Computed values

At the HSE06 level, an N vacancy close to the SiO₂/Al₀.₂₅Ga₀.₇₅N interface for the two polar orientations of Al₀.₂₅Ga₀.₇₅N (5.9 Å into the Al0.25Ga0.75N from interface 2, the N face, (000-1), of Al0.25Ga0.75N against SiO2, at a site bonded to 2 Al + 2 Ga, Fermi level at the VBM of Al0.25Ga0.75N, against N2 molecules) (remark: one site in one model; not converged with the cell's size; an unsure charge correction; not checked against measurements) shows a defect formation energy in charge state +3 of -0.52 eV and a defect formation energy in charge state +2 of 0.59 eV.
According to HSE06, a near-interface O vacancy in interface model 3 of SiO₂ on Si(001) (1.8 Å deep in amorphous SiO₂ measured from interface 1, site bonded to 2 Si atoms, Fermi level at the VBM of Si, O₂ molecules as reservoir) (remark: one site in one model; not checked against measurements) has a defect formation energy in charge state 0 of 5.08 eV.
According to HSE06+D3(BJ), near-interface V_O, amorphous Al₂O₃ on 1L WSe₂ (in a-Al₂O₃, 4.1 Å from interface 1, site bonded to 4 Al, EF at the monolayer WSe₂ VBM, referenced to molecular O₂) (remark: one site in one model; not checked against measurements) has a defect formation energy in charge state +1 of 5.14 eV and a defect formation energy in charge state 0 of 6.78 eV.
At the r2SCAN level, a near-interface hydrogen interstitial in HfO₂/SiO₂/strained Si₀.₇₅Ge₀.₂₅(001) (lattice-matched in plane to Si) (3.7 Å into the Si0.75Ge0.25 from interface 1, the upper (001) face of Si0.75Ge0.25 against SiO2, bonded to 2 Si at charge +1, bonded to 1 Si at charge -1, Fermi level at the VBM of Si0.75Ge0.25, against H2 molecules) (remark: one site in one model; not checked against measurements) shows a defect formation energy in charge state +1 of 1.18 eV, a defect formation energy in charge state 0 of 1.44 eV and a defect formation energy in charge state -1 of 1.88 eV.